The band of the Si-H stretch of SiH bonded to three Si (one mode per cell) at the reacting site after the step Si-H* + HfBr4 → Si-HfBr3* + HBr on Si(100)-(2×1)-H phase with all dimers doubly occupied as H–Si–Si–H (1.2 nm² cell) was studied in PBEsol (remark: not checked against measurements; the product may have lower forms; rough, from few k-points), where its infrared intensity (per cell, summed over both in-plane directions) equals 24 km/mol.
Within r2SCAN+rVV10, the band of the symmetric C-H stretch of CH3 bonded to Si (3 modes per cell) at the reacting site after the step N-H* + SiMe3(NMe2) → N-SiMe3* + HNMe2 on NH2-terminated α-cristobalite SiO2(101) (4.9 NH2/nm²) (1.6 nm² cell) (remark: not checked against measurements; one of several forms of this termination; the product may have lower forms) is found to have an infrared intensity (per cell, field normal to the surface) of 7.1 km/mol.